| crystal | symmetry | functional | mean atomic volume [A^3/atom] |
|---|---|---|---|
| Ge1 Hf1 O8 Si1 Sn1 | Imm2 | SevenNet-l3i5 (machine-learned potential) | 11 |